DFT results

compound; symmetry; system; functional; n(0) (IPA); zero-frequency birefringence at the independent-particle level
K2ZnO2; Ibam; gap: HSE06, wavelength: 589, thickness: 500; r2SCAN with independent particles and HSE06's gap, at long wavelengths; 1.73; 0.065
behierite (TaBO4); -; gap: HSE06, wavelength: 589, thickness: 500; r2SCAN with independent particles and HSE06's gap, at long wavelengths; 2.09; 0.061